compound	case	functional	⟨dNN⟩ [Å]	thickness between the outermost atoms [Å]	distance from carbon to the closest atom in its first coordination shell [Å]	longest C bond length in the first coordination shell [Å]
C	isolated sheet, strained -0.5% along both in-plane axes	r2SCAN meta-GGA	1.411	0.000	1.411	1.411